First-principles data

formula	symmetry	case	functional	result
Sc4NS3	Cmmm, orthorhombic	-	PET-MAD-S 1.6 (machine-learned potential)	B_0 110 GPa
CdSbP	P3m1, trigonal	-	rVV10	average DOS within approximately ±0.2 eV of the Fermi level 0.376 states/eV per atom; G_VRH 17.90 GPa; modulus of elasticity (Hill average) 46.55 GPa; elastic stiffness coefficient c11 73.33 GPa; elastic stiffness coefficient c12 17.49 GPa; elastic stiffness coefficient c13 28.14 GPa
YCo2Ge2 (yttrium cobalt germanide)	Fmmm, orthorhombic	-	MS-PBEl	calculated band gap E_g 0.00 eV
FeTaF6 (iron tantalum fluoride)	Fm-3m, cubic	-	LDA	net magnetic moment μ 0.38 Bohr magnetons per atom
Ba2LuAsO6	Fm-3m	-	vdW-DF2	G_VRH 82.12 GPa; modulus of elasticity (Hill average) 202.6 GPa; elastic stiffness coefficient c11 226.8 GPa; elastic stiffness coefficient c12 76.65 GPa; elastic stiffness coefficient c44 87.19 GPa
TiNiSi2 (titanium nickel silicide)	P4/nmm, tetragonal	-	r2SCAN	ΔE_f -0.58 eV per atom
MnCo4Ga3 intermetallic	R-3m, rhombohedral	(0001) in-plane biaxial strain of -3.6%, no out-of-plane cell relaxation	r2SCAN	mean nearest-neighbour distance 2.379 Å; shortest Mn–neighbor distance in the first coordination shell 2.399 Å; maximum distance from Mn to its first-shell neighbors 2.490 Å
Cu2CdSiS2Te2	C2, monoclinic	-	WC	directional harmonic mean hole mass ⟨1/m_h*⟩⁻¹ 0.228 m0